Calculated properties

We ran PET-MAD-S 1.6 (machine-learned potential) on SrIrCuZn (R3m) and found that its Voigt–Reuss–Hill shear modulus is 31.12 GPa, its E_VRH is 81.66 GPa, its C11 is 174.6 GPa, its C12 is 81.72 GPa, its C13 is 19.26 GPa and its C33 is 105.8 GPa.